Computed values

With PBEsol on HSE06 geometries, we obtain for a La_Hf-Ta_Hf pair in ordered Hf₀.₅Zr₀.₅O₂ [Pc, no. 7] (polar orthorhombic phase, Hf and Zr in alternate (001) planes, charge +1, spin 1/2, about C1 symmetry, nucleus: Zr with 7 O at 2.03 to 2.29 Å, 4.03 Å from the atom with the most spin) (remark: a lower, rearranged state exists) a quadrupole coupling eQVzz/h of ⁹¹Zr of 23.4 MHz and a net spin on the atom (in its Voronoi cell) of 0.008 electrons.
Calculations on the 14 Ga atoms in amorphous In-Ga-Zn oxide (In:Ga:Zn = 3:1:1) (defect-free, quenched sample 7) with HSE06 on r2SCAN geometries (remark: such values missed their lab check; a learned potential made the glass) yield a mean size of the quadrupole coupling C_Q of ⁷¹Ga (over all) of 19.0 MHz, a mean size of the quadrupole coupling C_Q of ⁷¹Ga (over the 6 bonded to 4 O) of 19.8 MHz and a mean size of the quadrupole coupling C_Q of ⁷¹Ga (over the 8 bonded to 5 O) of 18.4 MHz.